GGA-PBEsol gives Rb2O6IBr [R3m] a mean electron mass of 0.61 electron masses.